Calculated properties

crystal; case; functional; remark; Φ_bare [eV]
adsorbate-free Ru(0001) surface; ordered monolayer of the alkyne C12H5F17 (R-C≡CH → RCC* + ½ H2, R = 1H,1H,2H,2H-perfluorodecyl), 2.65 molecules per square nanometre, with 1 in the computational cell; optB88-vdW on rev-vdW-DF2 geometries; "not checked against measurements; noisy by about 0.05 eV"; 5.33
adsorbate-free Cu(110) surface; ordered monolayer of the amine C10H6F17N (R-NH2 → RNH2*, R = 1H,1H,2H,2H-perfluorodecyl), 2.79 molecules per square nanometre, with 1 in the computational cell; r2SCAN+rVV10 on rev-vdW-DF2 geometries; not checked against measurements; 4.55
unmodified ZrN (100) surface; ordered monolayer of the carboxylic acid C13H26O2 (R-COOH → RCOO* + ½ H2, R = dodecyl), 3.18 molecules per square nanometre, with 1 in the computational cell; optB88-vdW on rev-vdW-DF2 geometries; "not checked against measurements; noisy by about 0.05 eV"; 2.70
bare Ir(111); ordered monolayer of the amine C8H19N (R-NH2 → RNH2*, R = octyl), 5.24 molecules per nm², 1 per cell; optB88-vdW on rev-vdW-DF2 geometries; "not checked against measurements; noisy by about 0.05 eV"; 5.77
bare θ-TaN(0001), ending in Ta; ordered monolayer of the thiol C6H6S (R-SH → RS* + ½ H2, R = phenyl), 3.84 molecules per square nanometre, with 2 in the computational cell; BEEF-vdW on rev-vdW-DF2 geometries; not checked against measurements; 5.25
bare Al(111); ordered monolayer of the thiol C11H22S (R-SH → RS* + ½ H2, R = undec-10-enyl), 3.63 molecules per nm², 1 per cell; r2SCAN+rVV10 on rev-vdW-DF2 geometries; not checked against measurements; 4.17
adsorbate-free Pt(111) surface; ordered monolayer of the amine C8H19N (R-NH2 → RNH2*, R = octyl), 5 molecules per square nanometre, with 1 in the computational cell; optB88-vdW on rev-vdW-DF2 geometries; "not checked against measurements; noisy by about 0.05 eV"; 5.99
adsorbate-free Mo(110) surface; ordered monolayer of the carboxylic acid C12H25NO2 (R-COOH → RCOO* + ½ H2, R = 11-aminoundecyl), 4.77 molecules per square nanometre, with 1 in the computational cell; optB88-vdW on rev-vdW-DF2 geometries; "not checked against measurements; noisy by about 0.05 eV"; 4.85